* methylated a-SiO<sub>2</sub> slab modeling SiOCH, bearing 2.8 Si-CH<sub>3</sub> groups and 1.4 OH groups per nm², RuO4 adsorbed on a full inhibitor layer of methanesulfonic acid (bound by MeSO3H + OH* → CH3SO3* + H2O; 0.7 per nm²), 1.45 nm² supercell: transition-state theory on optB88-vdW//r2SCAN+rVV10 (remark: not checked against measurements; one patch of a glass that a learned potential made; the slab may have a lower form; with estimated vibrations) molecular desorption activation energy from the local Arrhenius slope at 250 °C 0.50 eV, log10 of the molecular desorption rate constant in s⁻¹ at 150 °C 9.5, log10 of the molecular desorption rate constant in s⁻¹ at 250 °C 10.6, log10 of the molecular desorption rate constant in s⁻¹ at 350 °C 11.4